First-principles data

## Hf4MgC2As (P-6m2)
r2SCAN meta-GGA results
average DOS within approximately ±0.2 eV of the Fermi level: 0.515 states/eV per atom

## TiAu6Sn (C2/m)
DFT (PBEsol) results
average DOS within approximately ±0.2 eV of the Fermi level: 0.494 states/eV per atom

## SrPtCuGa2 (P4/nmm), +1.5% biaxial strain in the (001) plane, other dimensions held
HSE06 hybrid DFT results
remark: doubtful
average DOS within approximately ±0.2 eV of the Fermi level: 0.388 states/eV per atom

## Sr2Pt4Si3 (I-4m2), -1% biaxial strain in the (100) plane
DFT-LDA results
average DOS within approximately ±0.2 eV of the Fermi level: 0.610 states/eV per atom

## Hf3Co (Cmcm)
AM05 results
average DOS within approximately ±0.2 eV of the Fermi level: 1.284 states/eV per atom

## orthorhombic SrCuO2
OFR2 results
average DOS within approximately ±0.2 eV of the Fermi level: 0.581 states/eV per atom
degree of spin polarisation around E_F: -8.87 %
maximum atom-resolved spin moment: 0.372 μ_B

## Mo5Ni2 (C2/m), at 3 GPa
HSE06 hybrid DFT results
average DOS within approximately ±0.2 eV of the Fermi level: 0.530 states/eV per atom

## W3Au (Pm-3n), +1.6% uniaxial strain along [111], other dimensions held
r²SCAN+SOC results
remark: doubtful
average DOS within approximately ±0.2 eV of the Fermi level: 0.664 states/eV per atom